Calculated properties

* W3MoS4Se4 in Pm: MACE-MPA-0+D3(BJ) (machine-learned potential) formation energy from the elements -0.8 eV atom⁻¹
* Ba3ZrSn2O9 in P-3m1: PBEsol formation energy from the elements -2.7 eV atom⁻¹